First-principles data

At the PET-OMat-S (machine-learned potential) level, Ti2RhPtAl2 (P-6m2) shows an enthalpy of formation of -0.84 eV per atom.
At the rMS-RPBEl level, LaAuSe2 (C2/m) (biaxial ε_∥ = -2%, (001) plane) shows a calculated energy band gap of 1.46 eV.
According to HSEsol, SnTaNbO6 (Cm) has a calculated energy band gap of 3.05 eV.
At the MACE-MPA-0 (machine-learned potential) level, Mo2CrMn3 (R-3m) (-0.5% biaxial strain in the (0001) plane) shows a mean atomic volume of 12.8 Å³ per atom.
At the GGA-PBEsol level, ZnGa2HfN4 (I-42m) shows a static dielectric constant ε_0 of 11.5.
According to DFT-LDA, Ta5Mo2 (I4/mmm) has a calculated energy band gap of 0.00 eV.
According to HSE, YScIn (P4/nmm) has an average DOS within approximately ±0.2 eV of the Fermi level of 0.760 states/eV per atom.
According to GGA-PBEsol, RbKAu2SeS (Amm2) (+1% biaxial strain in the (001) plane, other dimensions held) (remark: without LO-TO splitting) has a highest phonon wavenumber at q = 0 (without LO–TO splitting) of 327 1/cm.
At the TM level, TaVC2 (Pmmn) shows an average DOS within approximately ±0.2 eV of the Fermi level of 0.448 states/eV per atom.
At the r2SCAN+D3(BJ) level, 1T-VSe2 (biaxial ε_∥ = -0.8%, (0001) plane) shows a strain along the (0001) plane normal of 0.702 %.
At the rVV10 level, Zr3SSe5 (P3m1) (biaxial ε_∥ = -1%, (0001) plane) shows a wavenumber of the lowest-lying optical phonon at the Brillouin zone centre (negative if imaginary) of 21.63 1/cm.
According to AM05, IrNi3 (Pm-3m) has an enthalpy of formation of 0.05 eV per atom.